| Formula | Symmetry | System | Functional | Remark | N(E) within ~0.4 eV of E_F [states/eV per atom] |
|---|---|---|---|---|---|
| LaPdSi | P213 | Ba substituting for La, 25% Ba | HSE06 | doubtful: the average over energy may be far from the value at the Fermi level itself, and can even change the other way | 0.431 |